1. Pt2Mo-type VNi<sub>2</sub>: r2SCAN electronic DOS in a window of about ±0.2 eV centered on the Fermi energy 0.812 states/eV per atom, Fermi-surface average of v<sub>F</sub> 3.653 10⁵ m/s
2. TaWSi<sub>4</sub> [Cmmm, orthorhombic], (010)-oriented surface, 4.0 Å film: PBE electronic DOS in a window of about ±0.2 eV centered on the Fermi energy 0.985 states/eV per atom
3. cubic double perovskite Ba<sub>2</sub>YNbO<sub>6</sub>, (110)-oriented surface, 9.0 Å film: MACE-MPA-0 (machine-learned potential) surface energy 1.24 J/m²
4. GaSc<sub>3</sub>O<sub>6</sub> [R-3, rhombohedral], neutral Vac<sub>O</sub>, 40-atom cell: HSEsol computed maximum bandgap in the neighbourhood of the Fermi energy 3.747 eV, computed HOMO-LUMO gap 3.747 eV
5. WGeSi [Cmcm, orthorhombic], (010)-oriented surface, 16.1 Å film: r2SCAN electronic DOS in a window of about ±0.2 eV centered on the Fermi energy 0.391 states/eV per atom
6. Mo<sub>2</sub>SSe<sub>3</sub> [P2/m, monoclinic]: LAK (remark: doubtful: it includes the strain energy of another functional's geometry) formation energy -0.69 eV/atom
7. Nb<sub>2</sub>N<sub>3</sub> [P-3m1, trigonal], (10-10)-oriented surface, 10.4 Å film: r2SCAN workfunction 3.50 eV
8. TiPtSTe3 [Pm], Sb substituting for Te (site 2 of 3), 1 in 12: PBE+D3(BJ) a 5.860 angstrom, lattice constant b 3.770 angstrom, c-axis length 6.291 angstrom, ⟨d<sub>NN</sub>⟩ (dopant site, 3-fold coordination) 2.754 angstrom, change in average atomic volume -0.598 %
9. trigonal Te [P3<sub>2</sub>21, trigonal]: PBE+D3(BJ) a 4.302 angstrom, c-axis length 5.951 angstrom; vs experiment: a = 4.457, c = 5.927 Å (hexagonal)
10. KAsF<sub>6</sub> [R-3, rhombohedral], (11-20)-oriented surface, 3.7 Å film: HSE06@PBE conduction band minimum below the vacuum level 2.86 eV
11. In<sub>2</sub>Ga<sub>2</sub>P<sub>3</sub>As [Pmm2, orthorhombic], neutral Vac<sub>In</sub> (next to 2 As and 2 P), 32-atom cell: PBEsol average outward relaxation of the first-neighbor shell around the defect -0.370 angstrom, maximum change in position of a host atom 0.575 angstrom
12. PbSbS<sub>2</sub>Br [C2/m, monoclinic], (100)-oriented surface, 6.8 Å film: PBE0@PBE computed band gap 1.87 eV
13. Cu<sub>3</sub>Sn [P6<sub>3</sub>/mmc, hexagonal]: PBE electronic DOS in a window of about ±0.4 eV centered on the Fermi energy 0.268 states/eV per atom
14. TiWNi<sub>4</sub> [C2/m, monoclinic], (100)-oriented surface, 11.7 Å film: PET-OMat-S (machine-learned potential) surface energy 2.44 J/m²
15. RbKS<sub>3</sub> [Cmc2<sub>1</sub>, orthorhombic], (100)-oriented surface, 11.0 Å film: PBEsol surface energy 0.27 J/m²
16. Pb<sub>3</sub>S<sub>2</sub>Se [Immm, orthorhombic], (010)-oriented surface, 9.0 Å film: r2SCAN+rVV10 computed smallest valence-to-conduction band gap at the same k-point 1.139 eV
17. Cu<sub>2</sub>TlTe<sub>2</sub> [I4/mmm, tetragonal], neutral Vac<sub>Cu</sub>, 25-atom cell, from the pure elements: r2SCAN formation enthalpy 0.55 eV
18. γ-GaSe, freestanding sheet, 2 layers: PBEsol+D3(BJ) energy of cleavage 0.48 J/m²
19. galena (PbS): HSE06@PBE computed band gap 0.50 eV; vs experiment: band gap 0.41 eV (direct)
20. CdGeBr<sub>6</sub> [R3, rhombohedral], freestanding sheet, 2 layers: r2SCAN+D3(BJ) average distance from each atom to its closest neighbor 2.532 angstrom, distance between the outermost atomic planes 9.124 angstrom, average spacing between neighboring layers 6.160 angstrom
21. GeBiSbSe<sub>4</sub> [R3m, rhombohedral], freestanding sheet, 1 layer: optB88-vdW (remark: doubtful) conduction band minimum below the vacuum level 5.10 eV
22. Pt<sub>2</sub>Ru<sub>3</sub> [I4/mmm, tetragonal], Pd<sub>Pt</sub>, under -0.8% of biaxial strain in the (001) plane, 10% Pd: PBE a 2.698 angstrom, c-axis length 19.73 angstrom, ⟨d<sub>NN</sub>⟩ (dopant site, 12-fold coordination) 2.776 angstrom, change in average atomic volume -0.130 %
23. K<sub>5</sub>Sr<sub>2</sub>As<sub>3</sub> [Fmmm, orthorhombic], Sn<sub>As</sub> (12-fold site), 1 in 9: PBE net magnetic moment of the simulation cell (spin only) 1.074 μ_B, largest local magnetic moment (spin contribution) 0.248 μ_B
24. δ′-LiAl<sub>3</sub> [Pm-3m, cubic], (111)-oriented surface, 9.3 Å film: PBE (remark: doubtful: it includes the strain energy of another functional's geometry) surface energy 0.76 J/m²